Ag1 B1 S2 (No. 161) by HSE06 (remark: doubtful: it includes the strain energy of another functional's geometry) => formation enthalpy -0.38 eV atom⁻¹
CaAuAs (P63mc) by PBEsol => G_VRH 34.09 GPa, Young's modulus (Voigt–Reuss–Hill average) 86.99 GPa, elastic modulus C11 164.8 GPa, elastic modulus C12 85.56 GPa, elastic modulus C13 28.07 GPa, elastic modulus C33 63.65 GPa
Ir3 Zn1 (No. 139), (100) facet, 9.6 Å slab by vdW-DF => vacuum work function 5.05 eV
Ag2 Ge1 Hg1 S2 Te2 (No. 5) by r2SCAN => me* 0.08 mₑ
Rh5 W1 (No. 189) by MACE-MPA-0 (machine-learned potential) => G_VRH 135.1 GPa, Young's modulus (Voigt–Reuss–Hill average) 351.4 GPa, elastic modulus C11 514.6 GPa, elastic modulus C12 215.6 GPa, elastic modulus C13 179.2 GPa, elastic modulus C33 469.3 GPa
Ni2 Sb1 Sc1 (No. 225), antimony-site gallium, sublattice concentration 1/8 by revTPSS => N(E) within ~0.4 eV of EF 0.515 states/eV per atom
Cu1 Ir1 S2 (No. 10), (100) facet, 5.9 Å slab by r2SCAN => electron affinity χ 3.69 eV
ringwoodite (dimagnesium silicate), magnesium-site platinum, sublattice concentration 1/16 by HSE06 => ΔE_sub 7.25 eV
MgYNiCu (F-43m) by SCAN => N(E) within ~0.4 eV of EF 0.639 states/eV per atom
O1 Sb2 Sr4 (No. 107), (100) facet, 9.9 Å slab by HSE06 => computed VBM–CBM gap 0.77 eV
Ba1 Ni9 Sc2 (No. 166) by SOGGA => N(E) within ~0.4 eV of EF 1.077 states/eV per atom, spin polarization P close to the Fermi level -4.98 %, maximum site-projected spin moment 0.060 μ_B
Ag1 Cu2 Ni3 Sn2 (No. 115) by r2SCAN+rVV10 => N(E) within ~0.4 eV of EF 0.490 states/eV per atom
alpha-quartz germanium oxide, germanium-site tungsten, sublattice concentration 1/9 by LDA => total magnetization of the cell 1.926 μ_B, maximum site-projected spin moment 1.336 μ_B
Co7 Cu1 Ni2 (No. 156), cobalt-site ruthenium (site 4 of 7), 14.3% Ru-doped by LDA => N(E) within ~0.4 eV of EF 1.189 states/eV per atom, spin polarization P close to the Fermi level -37.84 %, total magnetization of the cell 10.02 μ_B, maximum site-projected spin moment 1.594 μ_B
Ba1 Cu2 Hf1 Se4 (No. 23) by r2SCAN+SOC => me* 0.55 mₑ
La4AgGa (P4/mcc), neutral Ga-on-La antisite, 24-atom cell, from the pure elements by r2SCAN => E_form -0.24 eV
IrNiGe2 (Pmc21), neutral Ge vacancy (next to 2 Ge, 4 Ir and 2 Ni), 32-atom cell, from the pure elements by HSE06 (remark: doubtful: it includes the strain energy of another functional's geometry) => E_form 3.22 eV
Al2 La1 Pd4 (No. 139) by PBEsol => N(E) within ~0.4 eV of EF 0.437 states/eV per atom, G_VRH 35.67 GPa, Young's modulus (Voigt–Reuss–Hill average) 98.46 GPa, elastic modulus C11 194.0 GPa, elastic modulus C12 144.9 GPa, elastic modulus C13 82.91 GPa
Ba1 Ca2 Pb1 Te4 (No. 123) by B3PW91 => computed VBM–CBM gap 2.20 eV
In1 Pd2 Sb1 (No. 14), (001) facet, 9.2 Å slab by r2SCAN => vacuum work function 4.44 eV
Fe1 Nb2 S6, neutral missing sulfur atom (site 1 of 3) in a sheet, 27-atom cell, chemical potentials of the pure elements by r2SCAN (remark: doubtful) => E_form 1.88 eV
Al1 In2 N4 Sc1 (No. 166), neutral oxygen in an interstitial position, 32-atom cell, chemical potentials of the pure elements by r2SCAN => E_form 0.37 eV
Ac1 I1 O2 Sr1 (No. 107), iodine-site chlorine, 11.1% Cl-doped by HSE06 => lattice parameter along the a axis 4.290 Å, c 14.02 Å, average nearest-neighbor distance at the 22-coordinate dopant site 4.102 Å, ΔV_atom/V_atom -0.814 %
Hf6 Ni1 Te2 (No. 157), tellurium-site bromine, sublattice concentration 1/6 by TM => N(E) within ~0.4 eV of EF 0.688 states/eV per atom
C1 Hf2 Sn1 (No. 160), neutral missing hafnium atom (site 2 of 2), 28-atom cell, chemical potentials of the pure elements by r2SCAN+D3(BJ)-ATM (remark: doubtful: it includes the strain energy of another functional's geometry) => E_form 4.14 eV
Ag1 Fe5 Ni1 Pt3 (No. 25) by HISS (remark: doubtful: it includes the strain energy of another functional's geometry) => excess enthalpy over a mechanical mixture of Pmmm Fe₅Pt₄Ni and Pmmm Fe₅Ag₄Ni -35.21 meV/atom
Ge3 Sn2 Te5 (No. 8), (010) facet, 4.3 Å slab by HSE06 => electron affinity χ 3.76 eV
Cd2 Te3 Zn1 (No. 1), neutral missing zinc atom, 36-atom cell, chemical potentials of the pure elements by r2SCAN => E_form 2.71 eV
RbNiBr3 (P63/mmc), (10-10) surface, 6.3 Å film by r2SCAN+rVV10 (remark: not the ground state) => surface energy γ 0.20 J m⁻²
Cu1 Pt8 Rh11 Ru20 (No. 156) by PBEsol => N(E) within ~0.4 eV of EF 1.137 states/eV per atom
In8 S7 Se1 (No. 6), sulfur-site arsenic (site 4 of 7), sublattice concentration 1/14 by GAM (remark: doubtful: it includes the strain energy of another functional's geometry) => ΔE_sub 2.15 eV
O5 Ru2 (No. 15), oxygen-site fluorine (site 2 of 3), sublattice concentration 1/20 by SevenNet-0 (machine-learned potential) => ΔE_sub -1.29 eV